Computed values

According to r2SCAN+rVV10, monoclinic C7H4OCl2 (space group P21, #4) has an E(VB) − E(VB−1) of 0.00 eV. At the r2SCAN+rVV10 level, triclinic CuInI2Br2 (space group P1, #1) shows an E(VB) − E(VB−1) of 0.01 eV.